- PdAuBi in Cmcm: r2SCAN volume-normalised absorption cross-section of a small spherical particle in water over 400–700 nm 13 μm²/μm³, volume-normalised absorption cross-section of a small spherical particle in water over 700–1350 nm 3.6 μm²/μm³
- trigonal La2NiSiI2 in P3m1: r²SCAN+rVV10 energy separation between the two highest valence bands 0.00 eV